La3IrPd2Sn3 (P-62m, No. 189), (10-10) face, 19.6 Å slab
functional: r²SCAN+SOC
E_vac − EF: 2.6 eV

Zr3RhNi2Ga3 (P-62m), (10-10) surface, 12.0 Å film
functional: HISS
E_vac − EF: 4.0 eV

WIrCo2, (010) slab, ~9 Å slab cut parallel to {10-10} of the hexagonal parent structure, with Ni occupying the outermost Ir sites
functional: r2SCAN meta-GGA
remark: doubtful
E_vac − EF: 4.7 eV

BaPdAs (P-6m2, No. 187), (11-20) face, 4.3 Å slab
functional: r²SCAN+SOC
E_vac − EF: 3.5 eV

V3Ru5 (Pbam, No. 55), (100) face, 13.0 Å slab
functional: HSE06 hybrid DFT
E_vac − EF: 4.1 eV

cobalt aluminide (CoAl) (P3m1, No. 156), (11-20) face, 4.0 Å slab
functional: HSE06 hybrid DFT
E_vac − EF: 4.2 eV

Sc2RuCo (P4/mmm, No. 123), (110) face, 11.1 Å slab
functional: DFT (PBEsol)
E_vac − EF: 4.0 eV

Ti2Ru3Ga (P-3m1), (10-10) surface, 7.4 Å film
functional: r2SCAN meta-GGA
E_vac − EF: 4.1 eV